[MACE-MPA-0 (machine-learned potential)] HfRhCuAl (F-43m): formation energy from the elements = -0.65 eV per atom
[MS-PBEl] Pt5ZnAl2 (Cmmm), neutral Al-on-Zn antisite, 32-atom cell: mean density of states in a window of roughly ±0.4 eV centred on EF = 0.200 states/eV per atom
[DFT (PBEsol)] BaAs3 (P21/c): average volume per atom = 27.7 Å³ per atom
[HSE06 hybrid DFT] Mg5Zn4Al4 (I4/m): mean density of states in a window of roughly ±0.4 eV centred on EF = 0.326 states/eV per atom
[DFT (PBEsol)] V6Cr2Mo3In (Immm): calculated band-gap energy = 0.00 eV
[vdW-DF3-opt2] (0 0 1)-oriented YScIr surface (Pnma), d_slab = 12.8 Å: mean density of states in a window of roughly ±0.2 eV centred on EF = 0.974 states/eV per atom
[HSE06+D3(BJ)] Sn₃GeSSe₇ (P3m1), neutral V_Se center (site 3 of 7), 48-atom simulation cell: calculated largest gap near EF = 0.560 eV, calculated HOMO-LUMO gap = 0.000 eV
[r2SCAN meta-GGA] wurtzite AlAs, neutral V_As center, 48-atom simulation cell: average nearest-neighbor outward relaxation at the defect site = -0.225 angstrom, displacement d_max of the most displaced host atom = 0.297 angstrom
[DFT (PBEsol)] WPt2 (Immm), Ir substituting for Pt, 1 in 18: ΔE_sub = 0.14 eV
[r2SCAN meta-GGA] Ge₈SeS₃Te₄, freestanding sheet (remark: doubtful): electron affinity (EA) = 3.53 eV
[HSE06 hybrid DFT] CsI2 (C2/m): incompressibility = 7 GPa
[r2SCAN meta-GGA] NiAs-type AlP (P63/mmc), Fe substituting for Al, 1 in 18: mean density of states in a window of roughly ±0.4 eV centred on EF = 0.192 states/eV per atom, spin polarization near the Fermi level = -3.91 %, total magnetization of the cell = 2.897 Bohr magnetons, highest spin moment of any atom = 2.824 Bohr magnetons
[GW (G₀W₀@r²SCAN)] In₄GaP₃Sb₂ (I-4m2), neutral Sb_P center (next to 4 In), 30-atom simulation cell: calculated largest gap near EF = 0.695 eV, calculated HOMO-LUMO gap = 0.695 eV
[r²SCAN+SOC] (11-20)-oriented TaMoN₂ surface (P-6m2), d_slab = 7.2 Å: E_vac − EF = 3.84 eV
[HSEsol] ZrNb₂Mo₂, (001)-oriented slab, thickness t ≈ 9 Å (ordered-cell indices): E_vac − EF = 4.63 eV
[DFT (PBEsol)] TiCo₄Pt (F-43m), neutral V_Co center, 24-atom simulation cell (remark: doubtful): mean density of states in a window of roughly ±0.4 eV centred on EF = 1.234 states/eV per atom, spin polarization near the Fermi level = -57.73 %, total magnetization of the cell = 20.69 Bohr magnetons, highest spin moment of any atom = 1.542 Bohr magnetons